Calculated properties

AcMg2Ag4 in I4/mmm by DFT (r2SCAN) => rigidity modulus 25 GPa, elastic modulus 66 GPa